Simulation summary

r²SCAN+D3(BJ) gives an atomically thin sheet of HfSSe [No. 11] (2-layer) an IP of 6.2 eV.
PBE gives GaAuGeTeSe3 [No. 1] an average distance from Te to its 3 nearest neighbors of 2.670 Å.
r²SCAN gives LaMnCoGe (lanthanum manganese cobalt germanide) [No. 160] a density of states within about 0.4 eV of the Fermi energy of 0.587 states/eV per atom, a spin polarization around the Fermi energy of 11.89 % and a maximum atom-resolved spin moment of 2.860 μB.
LDA gives a sheet of Ga2TeS (remark: doubtful) an electron affinity (EA) of 4.5 eV.
PET-OMat-S (machine-learned potential) gives CuAu-ordered Ga2SbAs [P-4m2] an atomic volume of 27 Å³/atom.
r²SCAN predicts that the (100) facet of rutile-type ZrO2 (9.7-Å-thick slab) has an IP of 7.9 eV.
LDA gives a neutral S monovacancy in 2H-MoS2 (biaxially strained by +2.4% in the (0001) plane, supercell of 24 atoms, molybdenum-rich) (remark: doubtful: it includes the strain energy of another functional's geometry) an E_form of 2.0 eV.
PBE predicts that the (0001) facet of hcp Ni [No. 194] (8.0-Å-thick slab) has a workfunction of 5.1 eV. Experiment gives Ni (phase not stated) a work function of 5.15 eV (thermionic).
RPBE predicts that Cd substituting for In (next to 1 P and 3 Sb) in In2PSb [R3m] (1 in 14) has a density of states within about 0.4 eV of the Fermi energy of 0.129 states/eV per atom.
PBE gives La2Be3AsP3 [No. 187] a density of states within about 0.4 eV of the Fermi energy of 0.213 states/eV per atom.
HSE06@PBE predicts that SnSe2 (tin selenide) [No. 227] has a computed smallest direct gap of 1.137 eV. Experiment gives SnSe2 (CdI2 type (C6), P-3m1) a smallest direct gap of 1.62 eV (direct transition, optical absorption).
SevenNet-0 (machine-learned potential) predicts that ZnMgGeO4 [No. 74] has an atomic volume of 11 Å³/atom.